Calculated properties

Task: estimate the PBEsol result for Ag1 Sn1 (P-6m2).
Answer: frequency of the lowest Γ-point optical mode (negative values denote imaginary frequencies) 67.40 1/cm

Task: estimate the CHGNet 0.3.0+D3(BJ) (machine-learned potential) result for orthorhombic SiSe2 (Ibam).
Answer: frequency of the lowest Γ-point optical mode (negative values denote imaginary frequencies) 52.81 1/cm

Q: What does PBEsol give for α-Sn (Fd-3m) (+1.6% uniaxial strain along [001], other dimensions held)?
A: The frequency of the lowest Γ-point optical mode (negative values denote imaginary frequencies) is 178.6 1/cm.

Q: What does GFN1-xTB (tight binding) give for Ga2AlAs3 (Imm2) (+1.6% uniaxial strain along [010])?
A: The frequency of the lowest Γ-point optical mode (negative values denote imaginary frequencies) is 61.81 1/cm.

Q: What does PBEsol give for ordered Ga0.5Al0.5As0.5P0.5 (Pmm2) (at 4.5 GPa)?
A: The frequency of the lowest Γ-point optical mode (negative values denote imaginary frequencies) is 83.46 1/cm, the average high-frequency dielectric constant is 10.06 and the polarization-averaged long-wavelength refractive index is 3.172.

Task: estimate the PBE+D4 result for Cl1 Hg2 P1 (P3m1) (constrained to the Cd2PCl lattice).
Answer: frequency of the lowest Γ-point optical mode (negative values denote imaginary frequencies) 13.06 1/cm

Q: What does PET-MAD-S 1.6 (machine-learned potential) give for ordered Si0.5Ge0.5O2 (I41md) (uniaxially strained by -2% along [001])?
A: The frequency of the lowest Γ-point optical mode (negative values denote imaginary frequencies) is 191.2 1/cm.

Q: What does EAM (force field) give for Co1 W7 (Cmmm)?
A: The frequency of the lowest Γ-point optical mode (negative values denote imaginary frequencies) is 108.3 1/cm.